At the PBEsol level, SrBiAs [C2/c] (remark: doubtful) shows a density of states within about 0.4 eV of the Fermi level of 0.341 states/eV per atom.
At the r2SCAN level, a neutral Ga-on-Rh antisite (4-fold site) in Y2Rh3GaGe4 [P-4m2] (30-atom cell, from the pure elements) shows a formation energy of 0.99 eV.
At the PBEsol level, a neutral Zr vacancy in Zr [Fm-3m] (27-atom cell) shows a density of states within about 0.4 eV of the Fermi level of 1.388 states/eV per atom.
According to PBEsol, a (11-20) slab of InSnBr3 [R3c] (4.0 Å thick) has a surface energy of 0.12 J/m².
At the PBEsol level, a (1 0 0) slab of CaCo2P2 [I4/mmm] (7.6 Å thick) shows a mean distance to the nearest neighbour of 2.262 Å, a distance between the film's outermost nuclei of 6.237 Å and a shortest distance between two atoms of 2.087 Å.
According to LDA, ZnGeSe [P3m1] has a theoretical band gap of 0.00 eV.
According to HSE06, a (1 1 0) slab of NbVRu2 [P4/mmm] (4.1 Å thick) has a work function of 4.50 eV.
At the MACE-MPA-0 (machine-learned potential) level, CrCo5 [Cm] shows a bulk modulus of 209 GPa.
At the PBEsol level, H at the N position (next to 2 Nb and 4 Ta) in TaNb2N3 [P2_1/m] (site fraction 1/12) shows a substitution energy of 3.19 eV.
According to PBEsol+D3(BJ), a (1 1 0) slab of MgSnBi2 [I-42d] (14.2 Å thick) has an ionization potential of 4.32 eV.
At the HSE06 level, In3GaTeSeS2 [Pm] (remark: doubtful) shows a mean electron effective mass of 0.36 electron masses.
According to PBEsol, S at the As position (site 1 of 4) in CdIn4As4Se [R3m] (site fraction 1/16) (remark: doubtful) has a substitution energy of -0.40 eV.
According to PBEsol, a neutral Y monovacancy in Y3CuAl3Ge2 [P31m] (27-atom simulation cell) has a density of states within about 0.4 eV of the Fermi level of 0.421 states/eV per atom.
At the LDA level, a neutral Si monovacancy in MoIrSi [Pnma] (24-atom simulation cell) shows a density of states within about 0.4 eV of the Fermi level of 0.682 states/eV per atom.
At the HSE06 level, a neutral O monovacancy (site 4 of 4) in SnGe3O8 [P2/m] (relative to the pure elements, supercell of 48 atoms) (remark: doubtful: it includes the strain energy of another functional's geometry) shows a formation energy of 5.06 eV.
At the PBEsol level, the (110) surface of V3CoNi2 [P4/mmm] (5.3 Å film) shows a density of states within about 0.2 eV of the Fermi level of 1.299 states/eV per atom.